Calculated properties

Compound; Symmetry; Theory; Remark; E_mix (ref. LiYI4 and LiScI4, both P2/m) [meV per atom]
Li2YScI8; C2/m; rev-vdW-DF2; doubtful: it includes the strain energy of another functional's geometry; 1.671